First-principles data

When the (20-23) surface of ScTe (P63/mmc) is calculated with r2SCAN+rVV10 (remark: perhaps lowered by a distortion), the surface energy is 0.87 J m⁻². We ran r2SCAN+rVV10 on Rb$_2$CO$_3$ (P2$_1$/c) and found that its modulus of elasticity in shear is 13 GPa and its elastic modulus (E) is 34 GPa. When La3NS3 (Pnma) is calculated with r2SCAN+D4, the calculated density is 5.22 g cm⁻³ and the E$_{compound}$ − E$_{competing}$ phases is -24 meV/atom. When NbB3 (C2/c) is calculated with r2SCAN+rVV10, the calculated density is 6.04 g cm⁻³, the E$_{compound}$ − E$_{competing}$ phases is 88 meV/atom, the cohesive energy per atom is 6.95 eV/atom and the DOS at E$_F$ is 0.21 per eV per atom. When GaCdCuS$_3$(310) surface (C222$_1$) (against: water) is calculated with r2SCAN+rVV10, the E$_{vac}$ − E$_{VBM}$ (semilocal DFT) is 5.31 eV and the depth of the conduction band minimum below the vacuum level in semilocal DFT is 4.32 eV. When Sc$_7$Mg$_{48}$BiLi$_8$O$_{64}$ (I4/mmm) is calculated with r2SCAN, the E$_{form}$ is -2.98 eV/atom. We ran r2SCAN on YGe$_2$(021) surface (Cmcm) and found that its vacuum work function is 4.14 eV. We ran r2SCAN+rVV10 on the (0001) surface of In6SnBr8 (R-3) and found that its ionization potential (IP) is 5.51 eV. We ran r2SCAN+rVV10 on calcite-type AlBO$_3$(10$\bar{1}$4) surface (R$\bar{3}$c) and found that its ionization potential (IP) is 7.85 eV. When BiLa$_3$O$_7$ (Cmcm) is calculated with r2SCAN, the E$_{form}$ is -2.93 eV/atom. We ran r2SCAN+rVV10 on Bi$_5$Ba$_2$Rb (Cmc2$_1$) and found that its magnetic moment is 0.00 μB/atom. When Cd$_2$OSe (I$\bar{4}$2d) is calculated with HSE06, the calculated minimum vertical gap between the valence and conduction bands is 0.84 eV, the calculated fundamental gap including spin–orbit effects is 0.81 eV, the calculated density is 6.14 g cm⁻³ and the E$_{compound}$ − E$_{competing}$ phases is 63 meV/atom. When PdCrTe4 (P2/m) is calculated with r2SCAN+rVV10, the cell volume per atom is 25.5 Å³ per atom. When AlGaN$_2$ (P3m1) is calculated with DD-RSH-CAM with spin-orbit coupling, the calculated band gap E$_g$ is 4.86 eV. We ran G0W0 with spin-orbit coupling on PtCs$_2$Se$_2$ (Immm) and found that its calculated band gap E$_g$ is 2.33 eV. When the (001) surface of BaCu3O4 (Cmmm) is calculated with r2SCAN (remark: on (001), nearest to Cu and O), the r2SCAN activation energy for H$_2$ dissociation from the gas phase is 0.85 eV, the r2SCAN activation energy for dissociation of adsorbed H$_2$ is 0.93 eV and the H$_2$ dissociation TS energy (r2SCAN) is 0.85 eV.